Formula & Space group & Case & Theory & Result \\
\hline
tetragonal Al1 N2 Sc1 & No. 123 & +1.6% biaxial strain in (100), no Poisson relaxation & HSE06 & calculated E_gap 1.82 eV \\
ZrTiO4 & C2/m & - & r2SCAN & V/N 13.0 A^3/atom \\
rhombohedral C1 N1 Ta1 Zr1 & No. 160 & - & PBEsol & V/N 11.4 A^3/atom \\
rhombohedral Cu1 I1 Mg1 P1 & No. 160 & - & LDA & net magnetic moment μ 0.00 Bohr magnetons per atom \\
monoclinic Ge3 Hf1 Si2 & No. 8 & - & PBE & crystal density 5.966 g/cm3; nearest-neighbor distance averaged over all atoms 2.454 Å; lattice constant a 6.559 Å; b 10.67 Å; lattice parameter c 7.602 Å; β angle of the conventional unit cell 108.8 degrees \\
Ag4Cu5Sn2Sb & Cm & -3% biaxial strain in the (001) plane & PBEsol & V/N 15.7 A^3/atom \\
Hg2SSe & Pmc21 & - & PBEsol & softest optical mode frequency at q = 0 (negative if unstable) 20.42 cm^-1 \\
Mo1 S1 Se1 & - & 2D sheet & r2SCAN & mean 2D Young's modulus 120.7 N/m \\